First-principles data

HISS predicts that monoclinic Li$_2$LaScTe$_4$ (lithium lanthanum scandium telluride) (space group P2/m) has a computed VBM–CBM gap of 1.8 eV.
HSE gives trigonal RbLaSnBr$_6$ (rubidium lanthanum tin bromide) (space group P312) a computed VBM–CBM gap of 4.3 eV.
vdW-DF-C09 predicts that trigonal NbMoSeTe$_3$ (space group P3m1) has a computed VBM–CBM gap of 0.0 eV.
LDA+SOC gives hexagonal VSe (vanadium selenide) (space group P6$_3$/mmc) (-2.4% (0001) biaxial strain, out-of-plane dimension fixed) (remark: not the ground state) a computed VBM–CBM gap of 0.0 eV.
revM11 predicts that monoclinic ordered CdS$_{0.25}$Se$_{0.75}$ (space group Cm) has a computed VBM–CBM gap of 6.0 eV.
HSE gives rhombohedral Na$_5$H$_4$F (space group R$\bar{3}$m) a computed VBM–CBM gap of 4.7 eV.
AM05 predicts that orthorhombic CaCrOTe (space group Pmn2$_1$) has a computed VBM–CBM gap of 0.0 eV.
DFT-LDA gives AlGeP (space group P3m1) a computed VBM–CBM gap of 0.7 eV.
r²SCAN gives Zr4CuSnC2 (space group P-6m2) a computed VBM–CBM gap of 0.0 eV.
When ZrS2 (C6, P-3m1) is measured, the band gap is 1.68 eV (indirect). GGA-PBEsol predicts that monoclinic ZrS$_2$ (zirconium sulfide) (space group C2/m) has a computed VBM–CBM gap of 0.8 eV.
GGA-PBEsol predicts that tetragonal NaAlTe$_2$ (sodium aluminum telluride) (space group I$\bar{4}$2d) has a computed VBM–CBM gap of 2.2 eV.
HSE predicts that rhombohedral Na$_3$Sc$_2$AlSb$_3$H$_3$ (space group R3) has a computed VBM–CBM gap of 1.1 eV.
GGA-PBEsol predicts that tetragonal CuGa$_2$AsS$_2$ (space group I$\bar{4}$m2) (+2% uniaxial strain parallel to [100]) has a computed VBM–CBM gap of 0.0 eV.
r²SCAN gives tetragonal Na$_2$BaP$_2$ (sodium barium phosphide) (space group I4/mmm) a computed VBM–CBM gap of 0.5 eV.
HSE gives rhombohedral Ca$_2$Zn$_3$Si (calcium zinc silicide) (space group R$\bar{3}$m) a computed VBM–CBM gap of 0.0 eV.
DD-RSH-CAM predicts that tetragonal ordered AlAs$_{0.8}$Sb$_{0.2}$ (space group I$\bar{4}$) has a computed VBM–CBM gap of 2.0 eV.